Computed values

CrRbP2O7 (P21/c) by r2SCAN+U => me* along b 2.0 m_e, electron effective mass along a 4.7 m_e
Pt3PdFe6 (P21/m) by r2SCAN => distance between nearest iron atoms 2.45 angstrom, minimum iron–platinum bond distance d_min 2.54 angstrom, minimum iron–palladium bond distance d_min 2.64 angstrom
kappa-phase Mo4Hf9Si by r2SCAN => electron occupation of the 5d subshell per hafnium atom 2.9, occupied Hf 5d band center relative to the Fermi level -1.77 eV, electron occupation of the 4d subshell per molybdenum atom 5.3, occupied Mo 4d band center relative to the Fermi level -2.11 eV, electron occupation of the 3p subshell per silicon atom 3.2, occupied Si 3p band center relative to the Fermi level -3.12 eV
InPt9Fe2 (P4/mmm) by r2SCAN => mean atomic volume 15.2 Å³ per atom